{"compound": "Li₃RhSi", "space_group": "R3̄m", "method": "r²SCAN+rVV10", "calculated density [g/cm³]": 3.58, "E_coh [eV atom⁻¹]": 3.55, "DOS(EF) [per eV per atom]": 0.31}
{"compound": "ZnFe₃O₂(PO₄)₂", "space_group": "P2₁/c", "method": "r²SCAN+U", "calculated density [g/cm³]": 4.26, "energy above the lowest-energy combination of other phases [meV/atom]": 6}
{"compound": "CuBr", "space_group": "P4₂/mnm", "system": "non-spin-polarized", "method": "r2SCAN", "calculated density [g/cm³]": 5.15, "E_coh [eV atom⁻¹]": 2.93, "experimental value": "CuBr (F-43m): density 5.05 g/cm³, cohesive energy 132.8 kcal/mol"}
{"compound": "ZrTa7NbS", "space_group": "P4/nmm", "method": "PBE", "calculated density [g/cm³]": 13.31, "energy above the lowest-energy combination of other phases [meV/atom]": 52, "E_coh [eV atom⁻¹]": 7.60, "DOS(EF) [per eV per atom]": 1.16}
{"compound": "CaMn₂P₂", "space_group": "P3̄m1", "method": "r2SCAN", "calculated density [g/cm³]": 3.61, "E_coh [eV atom⁻¹]": 4.05}
{"compound": "NaUVO₆", "space_group": "P2₁/c", "method": "r2SCAN", "calculated density [g/cm³]": 5.22, "energy above the lowest-energy combination of other phases [meV/atom]": -14, "E_coh [eV atom⁻¹]": 5.99}
{"compound": "BaGe2", "space_group": "P6/mmm", "method": "r2SCAN", "calculated density [g/cm³]": 5.52, "energy above the lowest-energy combination of other phases [meV/atom]": 93, "E_coh [eV atom⁻¹]": 3.80, "DOS(EF) [per eV per atom]": 0.44, "experimental value": "BaGe2 (orthorhombic BaSi2 type, Pnma): density 5.14 g/cm³"}
{"compound": "Pd₅SnSi", "space_group": "P4/mmm", "method": "r2SCAN", "calculated density [g/cm³]": 10.29, "energy above the lowest-energy combination of other phases [meV/atom]": -33, "E_coh [eV atom⁻¹]": 4.67, "DOS(EF) [per eV per atom]": 0.15}
{"compound": "Na₇Sb₆S₁₃", "space_group": "R3̄", "method": "r2SCAN", "calculated density [g/cm³]": 3.64, "energy above the lowest-energy combination of other phases [meV/atom]": 35, "E_coh [eV atom⁻¹]": 3.15, "DOS(EF) [per eV per atom]": 0.35}
{"compound": "UMg₂Au₂", "space_group": "I4/mmm", "method": "PBE", "calculated density [g/cm³]": 10.29, "energy above the lowest-energy combination of other phases [meV/atom]": 257, "E_coh [eV atom⁻¹]": 3.30, "DOS(EF) [per eV per atom]": 1.26}
{"compound": "LuTaO₄", "space_group": "P2₁", "method": "PBE", "calculated density [g/cm³]": 9.77, "energy above the lowest-energy combination of other phases [meV/atom]": 64, "E_coh [eV atom⁻¹]": 7.28, "experimental value": "LuTaO4 (phase not stated): density 9.75 g/cm³"}
{"compound": "LaMn₂Pt₃", "space_group": "Cmmm", "method": "r2SCAN", "calculated density [g/cm³]": 12.45, "energy above the lowest-energy combination of other phases [meV/atom]": 81, "E_coh [eV atom⁻¹]": 5.42, "DOS(EF) [per eV per atom]": 0.45}
{"compound": "CsSrYCl₆", "space_group": "P312", "method": "PBE", "calculated density [g/cm³]": 2.44, "energy above the lowest-energy combination of other phases [meV/atom]": -4, "E_coh [eV atom⁻¹]": 4.06}
{"compound": "KSrAlH₆", "space_group": "F4̄3m", "method": "r2SCAN", "calculated density [g/cm³]": 2.38, "energy above the lowest-energy combination of other phases [meV/atom]": 4, "E_coh [eV atom⁻¹]": 2.67}
{"compound": "Ba2CoWO6", "space_group": "Fm-3m", "method": "r2SCAN", "calculated density [g/cm³]": 7.66}
{"compound": "TlCr₃S₅", "space_group": "C2/m", "method": "r2SCAN", "calculated density [g/cm³]": 4.99, "energy above the lowest-energy combination of other phases [meV/atom]": -12, "E_coh [eV atom⁻¹]": 4.02}